DFT results

| crystal | space group | functional | remark | hole mass (harmonic mean over directions) [m_e] |
|---|---|---|---|---|
| Zr₂YKO₆ | P4/mmm, No. 123 | GGA-PBEsol | doubtful | 1.299 |